DFT results

[r²SCAN+rVV10] monoclinic Na2Mn2USe6 [C2/m, no. 12]: ⟨V_Bader⟩(Na) = 9.5 Å3, ⟨V_Bader⟩(Mn) = 11.9 Å3, ⟨V_Bader⟩(U) = 19.3 Å3, ⟨V_Bader⟩(Se) = 34.1 Å3
[r2SCAN meta-GGA] Y3Ru3Zn8 [Immm]: ⟨V_Bader⟩(Y) = 15.6 Å3, ⟨V_Bader⟩(Ru) = 18.8 Å3, ⟨V_Bader⟩(Zn) = 17.2 Å3
[r2SCAN meta-GGA] orthorhombic La2Cu3Zn [Fmmm, no. 69]: ⟨V_Bader⟩(La) = 23.1 Å3, ⟨V_Bader⟩(Cu) = 20.2 Å3, ⟨V_Bader⟩(Zn) = 20.3 Å3
[r2SCAN meta-GGA] rhombohedral Mg2GaAs [R-3m, no. 166]: ⟨V_Bader⟩(Mg) = 6.9 Å3, ⟨V_Bader⟩(Ga) = 29.0 Å3, ⟨V_Bader⟩(As) = 43.3 Å3
[r2SCAN meta-GGA] CaZn10In [Pmmm]: ⟨V_Bader⟩(Ca) = 14.0 Å3, ⟨V_Bader⟩(Zn) = 16.6 Å3, ⟨V_Bader⟩(In) = 24.0 Å3
[r2SCAN meta-GGA] hexagonal trisodium phosphide [P63cm, no. 185]: ⟨V_Bader⟩(Na) = 11.4 Å3, ⟨V_Bader⟩(P) = 58.3 Å3
[r2SCAN meta-GGA] Hf3Cu4Sn4 [I-42m]: ⟨V_Bader⟩(Hf) = 15.6 Å3, ⟨V_Bader⟩(Cu) = 18.3 Å3, ⟨V_Bader⟩(Sn) = 27.1 Å3
[r2SCAN meta-GGA] tetragonal Li2NiPdCd2In2 [P-4m2, no. 115]: ⟨V_Bader⟩(Li) = 3.4 Å3, ⟨V_Bader⟩(Ni) = 16.6 Å3, ⟨V_Bader⟩(Pd) = 21.8 Å3, ⟨V_Bader⟩(Cd) = 20.9 Å3, ⟨V_Bader⟩(In) = 22.5 Å3
[r2SCAN meta-GGA] Gd6RuSi2S14 [P3]: ⟨V_Bader⟩(Gd) = 16.5 Å3, ⟨V_Bader⟩(Ru) = 14.9 Å3, ⟨V_Bader⟩(Si) = 5.3 Å3, ⟨V_Bader⟩(S) = 25.6 Å3
[r2SCAN meta-GGA] rhombohedral BaAuGa2 [R-3m, no. 166]: ⟨V_Bader⟩(Ba) = 29.6 Å3, ⟨V_Bader⟩(Au) = 28.4 Å3, ⟨V_Bader⟩(Ga) = 22.0 Å3
[r²SCAN+rVV10] CsTl2YI6 [R3]: ⟨V_Bader⟩(Cs) = 40.9 Å3, ⟨V_Bader⟩(Tl) = 34.2 Å3, ⟨V_Bader⟩(Y) = 16.2 Å3, ⟨V_Bader⟩(I) = 54.7 Å3
[r2SCAN meta-GGA] monoclinic Ba8MgAu2 [C2/m, no. 12]: ⟨V_Bader⟩(Ba) = 42.7 Å3, ⟨V_Bader⟩(Mg) = 71.1 Å3, ⟨V_Bader⟩(Au) = 51.6 Å3